Simulation summary

[r2SCAN+rVV10] non-crystalline Si3N4 with 4.3 surface NH2 and 4.3 surface NH per square nanometer, reaction Mo(CO)6 → Mo(CO)5* + CO at a full inhibitor layer of hexafluoroacetylacetone (enol) (bound by Hhfac + NH2* → C5HO2F6* + NH3; 1.7 per nm²), less one molecule per cell,, in-plane cell area 1.16 nm² (remark: one patch of a glass that a learned potential made; the slab has a lower form): reacting Mo-N distance at the transition state = 2.87 Å, reacting Mo-C distance at the transition state = 2.73 Å